Simulation summary

With r2SCAN, we obtain for LaYSe₂ [No. 166] a calculated band gap of 0.0 eV. With r2SCAN, we obtain for SrN [Cmce] a net magnetic moment μ of 0.0 μB/atom.